[DFT-PBEsol] MoOs (#187), (11-20) slab, slab thickness = 9.6 Å: DOS near EF (about ±0.2 eV) = 0.797 states/eV per atom
[PBEsol+D3(BJ)] ordered Hg0.5Zn0.5F2 (#65), (100) slab, slab thickness = 7.0 Å: valence band maximum below the vacuum level = 8.2 eV
[DFT-PBEsol] InSb, (100) surface slab, thickness of about 14 Å, with substitution of the outermost Sb by P: average nearest-neighbour interatomic distance = 2.817 Å, vertical height h between the lowest and highest atoms = 10.71 Å, separation between a replacement atom and the closest atom in the rest of the thin film = 2.651 Å
[DFT-r2SCAN] In6PSb5 (#164): DOS near EF (about ±0.4 eV) = 0.517 states/eV per atom